DFT results

At the HSE level, a (110) slab of ScAgCuIn (F-43m) (slab thickness = 9.2 Å) (remark: doubtful: it includes the strain energy of another functional's geometry) shows a surface energy per unit area of 1.3 J m⁻².
At the PET-OMAD-S (machine-learned potential) level, a (110) slab of TiTaMoRh (F-43m) (slab thickness = 8.8 Å) shows a surface energy per unit area of 2.5 J m⁻².
According to SevenNet-l3i5 (machine-learned potential), a (11-20) slab of Co3Al4 (R3m) (slab thickness = 4.1 Å) has a surface energy per unit area of 1.7 J m⁻².
At the HSE level, a (010) slab of Th2Al2C3 (Pnnm) (slab thickness = 11.5 Å) (remark: doubtful: it includes the strain energy of another functional's geometry) shows a surface energy per unit area of 2.2 J m⁻².